DFT results

Formula, Symmetry, Case, Functional, Remark, Result
tetragonal Pd₄SiGe₃, "I4mm, No. 107", -2.4% uniaxial strain along [100], WC, -, "density of states within about 0.2 eV of the Fermi level 0.275 states/eV per atom; energy relative to the unstrained cell 6.092 meV/atom; uniaxial stress, positive in tension -5.539 GPa"
rhombohedral KCsCl₂, "R3̄m, No. 166", at 2 GPa, PET-OMAD-S (machine-learned potential), -, bulk modulus 25 GPa
rhombohedral AlFeBi₂Se₆, "R3, No. 146", -, DFT (PBEsol), -, magnetic moment 0.47 μB per atom
tetragonal ZrHfO₄, "P4̄m2, No. 115", -1.5% biaxial strain in the (100) plane, LAK, -, "energy relative to the unstrained cell 5.192 meV/atom; mean in-plane stress, positive in tension -4.490 GPa"
TaNbP2, P-6m2, -, DFT (PBEsol), -, density of states within about 0.2 eV of the Fermi level 0.187 states/eV per atom
hexagonal BiGaFe₆, "P6̄m2, No. 187", spins alternating (0001) planes, PW91, -, magnetic moment 0.04 μB per atom
monoclinic TiHfO₄, "C2/m, No. 12", -1.6% biaxial strain in the (001) plane, DFT (PBEsol), doubtful, hole mass (harmonic mean over directions) 1.826 m_e; energy relative to the unstrained cell 6.055 meV/atom
KBrF6, R-3, -, PBE0@PBE, -, theoretical smallest direct gap 5.989 eV
triclinic Ni₃Rb₂Ge₅O₁₄, "P1̄, No. 2", -, PBE+U, -, volume 13.7 Å³ per atom
tetragonal SnCdN₂, "P4̄m2, No. 115", -, r2SCAN+D3(BJ), doubtful: it includes the strain energy of another functional's geometry, formation energy 0.12 eV per atom
monoclinic CuAuNb₂Sc₂, "Cm, No. 8", -, DFT (PBEsol), -, shortest distance from Au to its first shell of neighbours 2.779 Å; longest distance from Au to its first shell of neighbours 3.196 Å
tetragonal Ru₂SnPb₃O₉, "P4/mmm, No. 123", -, DFT (r2SCAN), doubtful: it includes the strain energy of another functional's geometry, formation energy -1.24 eV per atom
tetragonal In₃Te₂S, "I4/mmm, No. 139", at 6 GPa, DFT (r2SCAN), -, lattice constant a 4.171 Å; lattice constant c 17.44 Å; density 6.915 g/cm³; mean distance to the nearest neighbour 2.804 Å; shortest distance from Te to its first shell of neighbours 2.945 Å; longest distance from Te to its first shell of neighbours 3.112 Å
orthorhombic ZnHgCdTe₃, "Imm2, No. 44", -1.5% biaxial strain in the (001) plane, DFT (r2SCAN), -, lattice constant a 4.451 Å; lattice constant b 4.461 Å; lattice constant c 19.71 Å; density 6.458 g/cm³; mean distance to the nearest neighbour 2.741 Å; shortest distance from Te to its first shell of neighbours 2.664 Å
hexagonal Ni₆BSn₂, "P6̄2m, No. 189", -, DFT (PBE), -, density of states at the Fermi level 0.512 states/eV per atom
cubic SnSi₂, "Fm3̄m, No. 225", -, DFT (PBEsol), -, density of states within about 0.2 eV of the Fermi level 0.613 states/eV per atom; mean Fermi velocity 10.52 10⁵ m/s